Simulation summary

Calculations on ZrTa₂N₄ in Cmcm, no. 63 with r2SCAN yield a width of the hyperbolic range of photon energy of 0.00 eV, a chroma C* of 14, a lightness L* of 62, a redness a* of 3, a yellowness b* of 14 and a least plasma energy over polarisations of 2.55 eV.
With r2SCAN, we obtain for the (110) surface of Sr2Au5Zn5 in Cmmm a surface energy of 0.85 J/m2.